CCSD(T)//ωB97X-D3(BJ) predicts that the reaction Co(CO)(NO)(N2)(g) + e⁻ → Co(CO)(N2)⁺(g) + NO(g) + 2e⁻ (remark: not checked against measurements; a large triples correction) has a 0 K thermochemical threshold energy of 8.61 eV.